{"compound": "(110)-oriented monoclinic Ni₃Te₂Se₄ surface", "space_group": "C2/m", "system": "14.4 Å film", "method": "HSEsol", "work function Φ [eV]": 5.47}
{"compound": "Ru₂Co₃ intermetallic", "system": "film, in (001) orientation,, about 13 Å thick ({110} on the underlying cubic axes)", "method": "GGA-PBEsol", "work function Φ [eV]": 4.62}
{"compound": "tetragonal Cu₅Al₄ intermetallic", "space_group": "I4/mmm", "system": "(110) surface plane, 11.1 Å film", "method": "HISS", "remark": "doubtful: the k-mesh, or the interpolation on it, may be too coarse", "work function Φ [eV]": 4.47}
{"compound": "(101)-oriented rutile VO₂ surface", "space_group": "P4₂/mnm", "system": "9.5 Å film", "method": "GGA-PBEsol", "work function Φ [eV]": 4.95, "experimental value": "VO2 (P21/c): work function 4.81 eV"}
{"compound": "orthorhombic SrMg₆La₅ intermetallic", "space_group": "Immm", "system": "(001) surface plane, 8.4 Å film", "method": "GGA-PBEsol", "work function Φ [eV]": 3.37}
{"compound": "(112̄0)-oriented rhombohedral hafnium sulfide Hf₂S₃ surface", "space_group": "R3̄", "system": "9.1 Å film", "method": "r²SCAN", "work function Φ [eV]": 4.52}
{"compound": "ZrAgAl", "space_group": "Cmcm", "system": "(110) surface, 9.1 Å film", "method": "HSE", "work function Φ [eV]": 3.23}
{"compound": "Ba₂In₃Bi₂ intermetallic", "system": "film, in (100) orientation,, about 12 Å thick (on the ordered crystal's own axes), with Sb for the outermost Bi", "method": "HSE", "remark": "doubtful: this k-mesh is coarse for a metal", "work function Φ [eV]": 3.36}
{"compound": "orthorhombic Ag₂In intermetallic", "space_group": "Cmcm", "system": "(001) surface plane, 7.2 Å film", "method": "GGA-PBEsol", "work function Φ [eV]": 4.43}
{"compound": "orthorhombic TiRh₅ intermetallic", "space_group": "Cmmm", "system": "(100) surface plane, 7.6 Å film", "method": "BLYP", "work function Φ [eV]": 4.45}
{"compound": "(010)-oriented orthorhombic strontium calcium gallium germanide Sr₂CaGa₂Ge₂ surface", "space_group": "Immm", "system": "6.9 Å film", "method": "r2SCAN+SOC", "work function Φ [eV]": 3.41}
{"compound": "CrAl12", "space_group": "Im-3", "system": "(001) surface, 11.2 Å film", "method": "HSE", "work function Φ [eV]": 4.08}